DFT results

At the r2SCAN ΔSCF on r2SCAN+rVV10 geometries level, a C atom (in a molecule with no bond to the surface; bonded to 3 H and C) of intact adsorbed EtOH on silanol-terminated SiO₂ (α-cristobalite, (101) face) with 4.9 single ≡Si–OH sites per nm² (surface concentration Γ = 0.61 nm⁻²) (remark: not checked against measurements) shows a core-level C 1s binding-energy shift (relative to C bonded to 3 H and C in gaseous EtOH) of 0.18 eV, an initial-state part of the C 1s shift (relative to C bonded to 3 H and C in gaseous EtOH) of 0.80 eV and a final-state (screening) part of the C 1s shift (relative to C bonded to 3 H and C in gaseous EtOH) of -0.62 eV.